rev-vdW-DF2 gives Si₂H₆ on Si-terminated tetragonal MoSi₂(112) with 4.8 preadsorbed Cl atoms per nm² (supercell area of 1.24 nm²) a sum of net atomic Bader charges over the adsorbate of 0.01 e, a work function shift upon adsorption of -0.03 eV and a highest-frequency harmonic mode of the adsorbate of 2161 cm^-1. r2SCAN+rVV10 predicts that NO adsorbed on bare θ-TaN(0001), ending in Ta (coverage 1.12 per nm², intact) (remark: the surface is metastable, as it has a lower form; at best metastable, as a reacted form is lower in r2SCAN+rVV10) has an adsorbate charge state from Bader charge analysis (net charge, electron gain negative) of -1.57 e, a Δφ upon adsorption of -0.06 eV and an adsorbate magnetic moment, Hirshfeld spin analysis, magnitude of 0.00 μ_B. rev-vdW-DF2 gives CH₃CH₂I on CO/Mo(110) at a precoverage of 10.7 CO/nm² (supercell area of 1.12 nm²) a sum of net atomic Bader charges over the adsorbate of 0.28 e, a work function shift upon adsorption of -1.01 eV and a highest-frequency harmonic mode of the adsorbate of 3126 cm^-1. rev-vdW-DF2 predicts that RuCp2 adsorbed on Ru(10-15) precovered with 8.9 NH per nm² (supercell area of 1.69 nm²) has a sum of net atomic Bader charges over the adsorbate of -0.04 e, a work function shift upon adsorption of -0.17 eV and a highest-frequency harmonic mode of the adsorbate of 3147 cm^-1. rev-vdW-DF2 predicts that Ir(cod)Cp adsorbed on Ir(111) precovered with 1.2 (Cp) per nm² (1.61 nm² cell, cod: 1,5-cyclooctadiene) has a sum of net atomic Bader charges over the adsorbate of 0.05 e, a work function shift upon adsorption of -0.34 eV and a highest-frequency harmonic mode of the adsorbate of 3152 cm^-1. rev-vdW-DF2 predicts that atomic Si adsorbed on Ru/Si-terminated CsCl-type RuSi(110) precovered with 6.2 C per nm² (supercell area of 0.97 nm²) (remark: the surface itself rearranges; may include a further rebuilding of the surface) has a sum of net atomic Bader charges over the adsorbate of 0.15 e, a work function shift upon adsorption of 0.00 eV and a highest-frequency harmonic mode of the adsorbate of 303 cm^-1. rev-vdW-DF2 predicts that RuCl2(CO)3 adsorbed on Al-terminated RuAl(100) precovered with 3.7 C2H5 per nm² (1.07 nm² cell) (remark: the layer rearranges into a higher form than its reference, and a lower one may exist) has a sum of net atomic Bader charges over the adsorbate of -1.72 e, a work function shift upon adsorption of 0.52 eV and a highest-frequency harmonic mode of the adsorbate of 2037 cm^-1. rev-vdW-DF2 gives Al(N(CH3)2)3 adsorbed on Al-terminated θ-CuAl2(001) precovered with 2.2 hfac per nm² (1.83 nm² cell, hfac: hexafluoroacetylacetonate) (remark: the surface itself rearranges; the layer rearranges into a higher form than its reference, and a lower one may exist; the layer has a lower arrangement that the search missed; the search may have missed a lower arrangement of the layer) a sum of net atomic Bader charges over the adsorbate of 0.00 e, a work function shift upon adsorption of -0.43 eV and a highest-frequency harmonic mode of the adsorbate of 3109 cm^-1. r2SCAN+rVV10 predicts that CF₂ on AlN(101̄0) with NH₂ on all top Al sites and H on all top N sites, one per site (molecular adsorption, coverage 1.08 nm⁻²) (remark: at best metastable, as a reacted form is lower in r2SCAN+rVV10) has an adsorbate charge state from Bader charge analysis (net charge, electron gain negative) of -0.35 e and a vacuum level shift upon adsorption of 0.67 eV. r2SCAN+rVV10 gives CoCp(CO)2 adsorbed on bare Ta(110) (coverage 0.81 per nm², intact) an adsorbate charge state from Bader charge analysis (net charge, electron gain negative) of -3.22 e and a Δφ upon adsorption of -0.83 eV. rev-vdW-DF2 predicts that O* on Al/Ir-terminated IrAl(110) bearing 11.7 Al* per nm² (supercell area of 1.02 nm²) has a sum of net atomic Bader charges over the adsorbate of -1.78 e, a work function shift upon adsorption of -0.11 eV and a highest-frequency harmonic mode of the adsorbate of 457 cm^-1. rev-vdW-DF2 gives SiCl₄ on Si-terminated CoSi₂(111) with a preadsorbed CO density of 3.6 × 10¹⁴ cm⁻² (supercell area of 1.12 nm²) a sum of net atomic Bader charges over the adsorbate of 0.00 e, a work function shift upon adsorption of -0.28 eV and a highest-frequency harmonic mode of the adsorbate of 597 cm^-1. r2SCAN+rVV10 gives EtSH adsorbed on β-Si3N4(0001) with 6.0 Si-H and 6.0 NH per nm² (molecular adsorption, coverage 0.67 nm⁻²) an adsorbate charge state from Bader charge analysis (net charge, electron gain negative) of 0.02 e and a vacuum level shift upon adsorption of -0.28 eV. rev-vdW-DF2 gives HCO adsorbed on Si/Ti-terminated Ti5Si3(0001) (remark: the program warned about an electronic state) a sum of net atomic Bader charges over the adsorbate of -1.67 e, a ΔΦ upon adsorption (1 adsorbate per 1.44 nm²) of -0.16 eV and a highest-frequency harmonic mode of the adsorbate of 3026 cm^-1. rev-vdW-DF2 gives dmap adsorbed on Al/Ni-terminated NiAl(110) precovered with 2.4 dmap per nm² (1.64 nm² cell, dmap: 1-dimethylamino-2-propoxide) (remark: the layer rearranges into a higher form than its reference, and a lower one may exist; the layer has a lower arrangement that the search missed) a sum of net atomic Bader charges over the adsorbate of -0.86 e, a work function shift upon adsorption of 0.33 eV and a highest-frequency harmonic mode of the adsorbate of 3050 cm^-1. r2SCAN+rVV10 gives adsorbed BCl₃ on bare Nb(110) (molecular adsorption, coverage 0.81 nm⁻²) (remark: at best metastable, as a reacted form is lower in r2SCAN+rVV10) an adsorbate charge state from Bader charge analysis (net charge, electron gain negative) of -1.15 e and a Δφ upon adsorption of -0.29 eV. rev-vdW-DF2 predicts that SiH2 adsorbed on Si-terminated Mo3Si(110) precovered with 5.9 O per nm² (1.35 nm² cell) (remark: the layer rearranges into a higher form than its reference, and a lower one may exist) has a sum of net atomic Bader charges over the adsorbate of -0.16 e, a work function shift upon adsorption of -0.11 eV and a highest-frequency harmonic mode of the adsorbate of 2145 cm^-1. r2SCAN+rVV10 gives GaEt3 adsorbed on amorphous Al2O3 with 7.2 F per nm² (coverage 0.90 per nm², intact) (remark: one small patch, and a learned potential made the glass; the surface is metastable, as it has a lower form; a bond of the surface opens) an adsorbate charge state from Bader charge analysis (net charge, electron gain negative) of 0.05 e and a vacuum level shift upon adsorption of -0.88 eV. rev-vdW-DF2 gives HCHO on CO/Rh(111) at a precoverage of 9.9 CO/nm² (supercell area of 1.01 nm²) a sum of net atomic Bader charges over the adsorbate of 0.10 e, a work function shift upon adsorption of -0.75 eV and a highest-frequency harmonic mode of the adsorbate of 3021 cm^-1. rev-vdW-DF2 gives CH₃CCH₂N(CH₃)CH₃ adspecies on the Al termination of Ni₂Al₃(101̄1) a sum of net atomic Bader charges over the adsorbate of -1.49 e, a ΔΦ upon adsorption (1 adsorbate per 1.21 nm²) of -0.55 eV and a highest-frequency harmonic mode of the adsorbate of 3026 cm^-1. rev-vdW-DF2 gives Al(CH3CH(CH2)CH3)3 adsorbed on Al/Sc-terminated Al3Sc(111) precovered with 15.3 Al per nm² (supercell area of 2.03 nm²) (remark: the surface itself rearranges; an adsorbed state may be short-lived) a sum of net atomic Bader charges over the adsorbate of -0.36 e, a work function shift upon adsorption of -0.17 eV and a highest-frequency harmonic mode of the adsorbate of 3002 cm^-1. rev-vdW-DF2 predicts that Co(iPr-amd)2 adsorbed on Co/Si-terminated CoSi(100) precovered with 5.1 Cl per nm² (1.56 nm² cell, iPr-amd: N,N'-diisopropylacetamidinate) (remark: includes a transfer of charge that depends on the cell, and is probably overstated) has a sum of net atomic Bader charges over the adsorbate of 0.52 e, a work function shift upon adsorption of -1.32 eV and a highest-frequency harmonic mode of the adsorbate of 3075 cm^-1. rev-vdW-DF2 predicts that atomic Si adsorbed on Si-terminated TaSi2(10-12) precovered with 11.8 Si per nm² (supercell area of 1.53 nm²) (remark: the surface itself rearranges) has a sum of net atomic Bader charges over the adsorbate of -0.04 e, a work function shift upon adsorption of -0.09 eV and a highest-frequency harmonic mode of the adsorbate of 382 cm^-1. r2SCAN+rVV10 predicts that RuO₄(ads) on freestanding ML-WS₂ (molecular adsorption, coverage 0.72 nm⁻²) has an adsorbate charge state from Bader charge analysis (net charge, electron gain negative) of -0.09 e and a vacuum level shift upon adsorption of 0.10 eV.